Calculations on a restructured, hydroxylated h-La2O3(0001) surface bearing OH, after OH-to-Br exchange at 7.5 sites per nm² (1.20 nm² cell) with HSE06//r2SCAN+rVV10 (remark: a rebuilt layer, which a real surface needn't reach) yield a conduction band minimum of the slab's upper half relative to vacuum of -2.38 eV.

Calculations on initially bare α-quartz SiO2(0001), closed by siloxane bridges, after adsorbing 2.8 HBr per nm² (1.44 nm² cell) with HSE06//r2SCAN+rVV10 (remark: a rebuilt layer, which a real surface needn't reach) yield a conduction band minimum of the slab's upper half relative to vacuum of -1.71 eV.